First-principles data

HSE06 hybrid DFT gives ordered Sn₁.₅Ge₁.₅Pb (space group R3m, no. 160) a formation energy from the elements of 0.15 eV/atom.
HSE06 hybrid DFT gives Nb₂WVC₄ (space group Cm, no. 8) a formation energy from the elements of -0.17 eV/atom.
MACE-MPA-0 (machine-learned potential) predicts that Ca₄IrRhAg₂N₂ (space group I4/mmm, no. 139) has a formation energy from the elements of -0.54 eV/atom.
DFT-LDA gives Ta₄CuNiAl₄ (space group Amm2, no. 38) (remark: doubtful: it includes the strain energy of another functional's geometry) a formation energy from the elements of -0.26 eV/atom.